WNiLi4O6 (C2, no. 5) by r2SCAN (remark: the magnetic order is undecided) => magnetic moment 0.00 μB/atom
AgSn2SbSe4 (R-3m) by HSEsol => magnetic moment 0.00 μB/atom
Be3MgO4 (P6_3mc, no. 186) by r2SCAN => magnetic moment 0.00 μB/atom
UKF4 (P-6, no. 174) by r2SCAN => magnetic moment 0.50 μB/atom